Calculations on bis(ethylcyclopentadienyl)ruthenium adsorbed on a full inhibitor layer of butylphosphonic acid (bound by BuPO3H2 → PC4H10O3* + ½ H2; 5.4 per nm²), less one molecule per cell, on bare Cu(111) (1.48 nm² cell, gas at 10 Pa) with transition-state theory on rev-vdW-DF2//r2SCAN+rVV10 (remark: not checked against measurements; the reference layer relaxed to a lower form; with estimated vibrations) yield a log10 θ_mol,eq (fractional, non-reactive) at 250 °C of -10.5. With transition-state theory on ωB97M-V//r2SCAN+rVV10, we obtain for bis(cyclopentadienyl)dihydridomolybdenum adsorbed on a-Ta2O5 with a surface OH coverage of 4.7 per nm² (1.27 nm² supercell, gas pressure 10 Pa) (remark: not checked against measurements; one patch of a glass that a learned potential made; the slab has a lower form) a log10 θ_mol,eq (fractional, non-reactive) at 250 °C of -0.5. Calculations on tricarbonyl(trimethylenemethane)ruthenium adsorbed on a full inhibitor layer of (dimethylamino)trimethylsilane (bound by SiMe3(NMe2) → SiC3H9* + C2H6N*; 1.1 per nm²), less one molecule per cell, on Ru(0001) with a (2×2) overlayer of 0.25 ML O in hcp hollow sites (1.76 nm² supercell, gas pressure 10 Pa) with transition-state theory on r2SCAN+rVV10 (remark: not checked against measurements; with estimated vibrations) yield a log10 θ_mol,eq (fractional, non-reactive) at 250 °C of 0.0. Calculations on the reaction O-[C3H9Si]* + Ru(acac)2(CO)2 → O-Ru(acac)(CO)2* + [C3H9Si]acac (Ru(acac)2(CO)2 = bis(acetylacetonato)dicarbonylruthenium) at a full inhibitor layer of (dimethylamino)trimethylsilane (bound by SiMe3(NMe2) + H* → SiC3H9* + C2H7N; 2.8 per nm²), less one molecule per cell, on amorphous SiO2 with 4.1 OH per nm² (1.45 nm² cell, gas at 10 Pa) with transition-state theory on HSE06-D3(BJ)//r2SCAN+rVV10 (remark: not checked against measurements; a higher saddle may lie on the way; crowded by its periodic images; one patch of a glass that a learned potential made; the slab has a lower form; with estimated vibrations) yield a log10 of the site-normalised net rate (s⁻¹) at 150 °C, parallel reactions not considered of -33.3 and a log10 of the site-normalised net rate (s⁻¹) at 350 °C, parallel reactions not considered of -23.8. Calculations on tricarbonyl(trimethylenemethane)ruthenium adsorbed on 4H-SiC(0001), with one H on each top Si atom (0.98 nm² cell) with HSE06-D3(BJ)//r2SCAN+rVV10 (remark: not checked against measurements; on the hexagonally stacked one of this polytype's two terraces) yield an adsorption energy for molecular (undissociated) adsorption, negative if favorable of -0.45 eV. With transition-state theory on optB88-vdW//r2SCAN+rVV10, we obtain for the reaction O-H* + Hf(NEtMe)4 → O-Hf(NEtMe)3* + HNEtMe (Hf(NEtMe)4 = tetrakis(ethylmethylamido)hafnium) on hydroxylated wurtzite ZnO(0001) (5.6 bridging OH/nm²) (1.08 nm² supercell, gas pressure 10 Pa) (remark: r2SCAN+rVV10 missed its lab check on sticking probabilities; crowded by its periodic images; includes a rearrangement of the surface; other bonds change too; the polar slab has an unscreened field; with estimated vibrations) an Ea(from adsorbed state, 250 °C) in the Arrhenius rate law of 0.46 eV and a log10 of the surface reaction rate constant relative to the adsorbed state, k in s⁻¹, T = 250 °C of 9.9. With transition-state theory on optB88-vdW//r2SCAN+rVV10, we obtain for the reaction Hf(NMe2)4 → Hf(NMe2)3* + NMe2* (Hf(NMe2)4 = tetrakis(dimethylamido)hafnium) at a full inhibitor layer of acetic acid (bound by AcOH → C2H3O2* + ½ H2; 7.2 per nm²) on bare Pt(111) (1.67 nm² cell, gas at 10 Pa) (remark: not checked against measurements; a surface atom is drawn up, over an unknown barrier; from a constrained structure, not a true saddle; the final products' energy is unknown; the inhibitors move aside, over an unknown barrier; with estimated vibrations) a log10 of the site-normalised net rate (s⁻¹) at 150 °C, parallel reactions not considered of -26.4, a log10 of the site-normalised net rate (s⁻¹) at 250 °C, parallel reactions not considered of -22.7 and a log10 of the site-normalised net rate (s⁻¹) at 350 °C, parallel reactions not considered of -20.3. Calculations on the reaction [C6H5O]* + Hf(NMe2)4 → NMe2* + [C6H5O]Hf(NMe2)3 (Hf(NMe2)4 = tetrakis(dimethylamido)hafnium) at a full inhibitor layer of phenol (bound by phenol → C6H5O* + H*; 1.7 per nm²), less one molecule per cell, on amorphous Si3N4 film surface with NH2 and NH site densities of 4.3 and 4.3 nm⁻², respectively (supercell area of 1.16 nm²) with rev-vdW-DF2//r2SCAN+rVV10 (remark: not checked against measurements; its edge-sharing tetrahedra may be unusually reactive; one patch of a glass that a learned potential made; the slab has a lower form) yield an energy change of reaction from isolated reactants to adsorbed products of -1.07 eV and a ΔE_rxn (separated reactants → separated products) of -0.18 eV.